Within BEEF-vdW on rescaled rev-vdW-DF2 geometries, Rh substituted for one Si atom 0.3 Å below the Si-terminated C49-TiSi<sub>2</sub>(021) surface (axes labelled so that a < c < b) (remark: the same calculation in rev-vdW-DF2 missed its lab check on pure metals; the real surface would probably be partly covered by its own adatoms) is found to have an E<sub>f</sub>(Rh_Si) with respect to solid Rh and Si of -0.29 eV and a segregation energy ΔE<sub>seg</sub> referenced to a like site 5.1 Å beneath the surface (negative values favour this site) of -0.33 eV.
Within r²SCAN, Ga-doped tetragonal (P42/nmc) ZrO<sub>2</sub> with Ga on 6.25% of cation sites and compensating vacancies on 1.56% of O sites (ε<sub>xx</sub> = ε<sub>yy</sub> = -1% referred to the polar phase's (001) plane, this phase's own lowest-energy orientation, one SQS realization, Zr<sub>30</sub>Ga<sub>2</sub>O<sub>63</sub>) (remark: the same calculation in r2SCAN+rVV10 missed its lab check) is found to have a ΔE relative to the polar Pca2_1 film of -1.6 meV per formula unit.